Crystal & Theory & Remark & Nearest-neighbor Co distance at the saddle point of the minimum-barrier hop [angstrom] & Height above the topmost atom of the clean surface at the saddle point of the lowest-barrier hop [angstrom] & Atoms-in-molecules (AIM) charge at the saddle point of the minimum-barrier hop [e] & Absolute Hirshfeld spin moment of the adatom at the saddle point of the easiest hop [μB] \\
\hline
a single Mo adatom on Co(0001) with Au in a quarter of its top layer & RPBE & functionals disagree on its spin; the added element's arrangement is assumed & 2.22 & 1.48 & 0.56 & 2.99 \\